DFT results

β-Si3N4(0001) with 6.0 NH2 and 6.0 NH per nm², band of the scissor of NH2 bonded to Si (2 modes per cell) at the reacting site before the step N-H* + SiH3(NiPr2) → N-SiH3* + HNiPr2, 1.5 nm² cell
functional: PBEsol
remark: not checked against measurements
infrared intensity (per cell, field normal to the surface): 58 km/mol

adsorbate-free Ru(0001), band of the in-plane vibration of H bonded to three Ru (the higher in wavenumber of 2 such; one mode per cell) at the reacting site after the step N2H4 → NHNH2* + H* (N2H4 dissociates at a bond to H), 1.0 nm² surface cell
functional: rev-vdW-DF2
remark: not checked against measurements; the product may have lower forms
infrared intensity (per cell, field normal to the surface): 0.1 km/mol

otherwise H-saturated Si(111) surface, band of the rock of GeH3 bonded to Si (mixed with the motion of the slab's own bonds; 2 modes per cell) at the reacting site after the step GeH4(g) → GeH3* + H* (at two neighbouring top atoms (bare Si and bare Si)), 1.2 nm² surface cell
functional: r²SCAN+rVV10
remark: not checked against measurements; this method's intensities are noisy on Si and Ge, and weak ones by twofold or more; the product may have lower forms; less sure, as it couples to atoms that were held
infrared intensity (per cell, field normal to the surface): 0.2 km/mol

hydroxylated monoclinic HfO2(-111), with 2.3 terminal OH and 2.3 bridging OH per nm², band of the bend of OH bonded to two Hf (the lower in wavenumber of 2 such; 2 modes per cell) at the reacting site before the step O-H* + WF6 → O-WF5* + HF, 1.3 nm² cell
functional: PBEsol
remark: not checked against measurements; rough, from few k-points
infrared intensity (per cell, summed over both in-plane directions): 270 km/mol

ZB ZnS(110) at a coverage of 1 H₂S per top-layer Zn (2/3 as H₂S*, 1/3 as SH* + H*), band of the bend of SH bonded to three Zn (mixed with the rock of SH2 bonded to Zn; bend of SH bonded to Zn; 5 modes per cell), 1.2 nm² surface cell
functional: PBEsol
remark: not checked against measurements; rough, from few k-points
infrared intensity (per cell, summed over both in-plane directions): 89 km/mol

SiO₂(101) (α-cristobalite) terminated by 2.4 OH and 2.4 trimethylsilyloxy groups per nm², band of the O-H stretch of OH bonded to Si (3 modes per cell), 1.6 nm² surface cell
functional: rev-vdW-DF2
remark: not checked against measurements; one of several forms of this termination
infrared intensity (per cell, field normal to the surface): 13 km/mol

hydroxylated α-Al2O3(0001), with 15.3 bridging OH per nm², band of the bend of OH bonded to two Al (the 2nd highest in wavenumber of 3 such; 2 modes per cell) at the reacting site after the step O-H* + MoF6 → O-MoF5* + HF, 1.4 nm² cell
functional: PBEsol
remark: not checked against measurements; the product may have lower forms; rough, from few k-points
infrared intensity (per cell, summed over both in-plane directions): 840 km/mol

otherwise H-saturated Ge(110) surface, band of the twist of SiH2 bonded to C and Ge (mixed with the rock of CH3 bonded to Si; one mode per cell) at the reacting site after the step SiH3CH3(g) → SiH2CH3* + H* (at two bonded surface atoms (bare Ge and bare Ge)), 1.4 nm² surface cell
functional: rev-vdW-DF2
remark: not checked against measurements; the product may have lower forms
infrared intensity (per cell, field normal to the surface): 0.4 km/mol

fluorinated hexagonal La2O3(0001), with 15.0 F per nm², band of the skeletal bend at La bonded to five F and three O (mixed with the antisymmetric La-O stretch of O bonded to three La; the higher in wavenumber of 2 such; one mode per cell), 1.2 nm² surface cell
functional: r²SCAN+rVV10
remark: not checked against measurements; one of several forms of this termination
infrared intensity (per cell, field normal to the surface): 48 km/mol

AlN(0001) covered by 3/4 ML NH₂ + 1/4 ML NH₃ at Al atop sites, band of the N-H stretch of hydrogen-bonded NH3 bonded to Al (the lower in wavenumber of 2 such; 3 modes per cell), 1.0 nm² surface cell
functional: PBEsol
remark: not checked against measurements; the slab has an unscreened polarization field
infrared intensity (per cell, field normal to the surface): 1.2 km/mol